First-principles data

## aqueous [Ga(H2PO4)2(H2O)4]⁺, octahedral, singlet, ligand bound by 2 phosphoryl O, protonated at phosphoryl O ×4; ligand, in any protonation state: phosphate
ωB97M-V/SMD//B3LYP-D4 with no outer waters results
lowest Wiberg bond order from Ga to the ligand's phosphoryl O: 0.48
highest Wiberg bond order from Ga to the ligand's phosphoryl O: 0.49
lowest Ga–OH2 Wiberg bond index: 0.37
largest Wiberg index between gallium and any aqua ligand: 0.39

## [Ga(C2H7O7P2)(H2O)4]2+ (solvent: water), octahedral, singlet, ligand bound by 2 phosphoryl O, protonated at alcohol O and phosphoryl O ×3; ligand, in any protonation state: 1-hydroxyethane-1,1-diphosphonate
ωB97M-V/SMD//B3LYP-D4 with no outer waters results
lowest Wiberg bond order from Ga to the ligand's phosphoryl O: 0.45
highest Wiberg bond order from Ga to the ligand's phosphoryl O: 0.49
lowest Ga–OH2 Wiberg bond index: 0.38
largest Wiberg index between gallium and any aqua ligand: 0.39

## aqueous [Ga(H2P2O7)(H2O)4]⁺, octahedral, singlet, ligand bound by 2 phosphoryl O, protonated at phosphoryl O ×2; ligand, in any protonation state: pyrophosphate
ωB97M-V/SMD//B3LYP-D4 with no outer waters results
lowest Wiberg bond order from Ga to the ligand's phosphoryl O: 0.48
highest Wiberg bond order from Ga to the ligand's phosphoryl O: 0.49
WBI(Ga–OH₂): 0.38